Calculated properties

Q: What does r²SCAN give for Nb5O17Sr5 (Pnnm)?
A: The elongation of the Wulff shape is 1.18, the equilibrium morphology flatness is 2.06, the Wulff area ratio A_{hkl}/A_total for the dominant form is 55 %, the average surface energy of the equilibrium crystal shape is 0.80 J/m2 and the formation energy at a particle size of 5 nm is -3.081 eV/atom.

Q: What does r²SCAN+rVV10 give for CdO6PdTe (P-31c)?
A: The bulk modulus B is 138 GPa.

Task: estimate the r²SCAN result for CuPd4Sb (Cmmm).
Answer: modulus of rigidity 30 GPa and E 84 GPa

Q: What does r²SCAN give for As2AuBr2HgZn2 (Pmma)?
A: The calculated bandgap energy is 0.00 eV.

Q: What does HSE06 give for AlLa7O48Y24 (R-3)?
A: The ΔHf is -3.62 eV/atom.

Task: estimate the r²SCAN result for hexagonal cobalt(II) oxide.
Answer: energy change from FM to the most stable non-FM ordering -85.4 meV per magnetic atom

Q: What does PBEsol give for AlMnPd2 (I4/mmm)?
A: The bulk modulus B is 166 GPa.

Q: What does the study of adsorption in BEEF-vdW (on RPBE's structures) give for the (110) surface of Co2AlSi (Fm-3m)?
A: The BEEF-vdW ensemble uncertainty in the O adsorption energy is 0.29 eV.

Task: estimate the the study of doping limits (r²SCAN, against HSE06's band edges) result for ZnInGaO4 (R3m).
Answer: upper limit of the Fermi level under n-type doping, measured down from the CBM -0.40 eV and p-type doping limit relative to the valence band maximum 2.03 eV

Task: estimate the r²SCAN result for GeS4Sc2 (Pnma).
Answer: r2SCAN-calculated ε_inf 8.15

Q: What does LDA give for a (100)-oriented surface of Bi3S6Te (P21/m)?
A: The surface energy per unit area is 0.39 J/m2.

Q: What does r²SCAN+rVV10 give for F3Mg3N (Pm-3m)?
A: The total magnetic moment per atom is 0.00 μB per atom.

Task: estimate the HSE06+D3 result for In8Mg8OS3Se16 (P-3m1).
Answer: ΔHf -1.02 eV/atom

Task: estimate the r²SCAN+rVV10 result for BiThTe (P4/nmm).
Answer: atomic volume 31.1 Å^3/atom

Task: estimate the r²SCAN+U result for Mn2Na4O10Si3 (C2/c) (remark: the magnetic order is undecided).
Answer: total magnetic moment per atom 0.53 μB per atom

Task: estimate the r²SCAN+rVV10, against HSE06's band edges result for an interstitial H atom (H_i) in AgInSe3Zn (Cm).
Answer: H⁺ interstitial formation energy at the valence band edge 0.82 eV

Task: estimate the r²SCAN result for CIn2Ti2 (P-3m1) (spin polarization neglected).
Answer: ΔHf -0.55 eV/atom

Task: estimate the r²SCAN result for CuDyRh (Imma).
Answer: ΔHf -0.62 eV/atom

Task: estimate the r²SCAN result for Ge2NiRh (Pmc21).
Answer: atomic volume 14.2 Å^3/atom

Q: What does r²SCAN give for Nb2Ni5 (Ibam)?
A: The atomic volume is 12.5 Å^3/atom.

Q: What does HSE06 give for Ba7Zn8Hf(CO3)8F16 (P1)?
A: The calculated bandgap energy is 3.43 eV.

Q: What does PBEsol give for Mn3Ni2O8 (C2/m)?
A: The maximum local magnetic moment is 2.26 Bohr magnetons, the magnetization is 0.47 T and the energy change from FM to the most stable non-FM ordering is -170 meV per magnetic atom.

Q: What does r²SCAN give for a (102)-oriented surface of InY2 (Pnma)?
A: The vacuum work function is 2.90 eV.

Q: What does r²SCAN give for a (114)-oriented surface of Ir3Ti4W (I4/mmm)?
A: The surface energy per unit area is 2.49 J/m2.

Q: What does r²SCAN give for Al3CoHf2 (R-3m)?
A: The modulus of rigidity is 104 GPa and the E is 249 GPa.

Q: What does r²SCAN+rVV10 give for ordered Hg0.25Zn0.75S (P-43m)?
A: The ΔHf is -0.77 eV/atom.

Q: What does HSE06 give for Cd2MgSe3 (Imm2)?
A: The calculated direct band gap is 2.16 eV.

Q: What does r²SCAN+U give for CrKNa2O4 (I-42m)?
A: The calculated bandgap energy is 0.55 eV.

Task: estimate the the study of a defect (r²SCAN, against HSE06's band edges) result for Sb on Se's site in Cu3POSe3 (Cm).
Answer: ΔHf of the defect at EF = E_VBM + Eg/2 in its most favorable growth limit 1.74 eV and mid-gap defect formation energy minimised over sites and allowed chemical potentials 1.74 eV

Task: estimate the HSE06 result for Cl6InNa3 (P-31c).
Answer: calculated bandgap energy 5.38 eV

Task: estimate the r²SCAN result for Ca5LaPd6 (Amm2) (no spin).
Answer: density ρ 5.72 g/cm3, cohesive energy of the solid 3.97 eV/atom and DOS at EF 0.254 per eV per atom

Task: estimate the r²SCAN+rVV10 result for a (100)-oriented surface of NbO4Ru (Cmmm).
Answer: surface energy per unit area 1.14 J/m2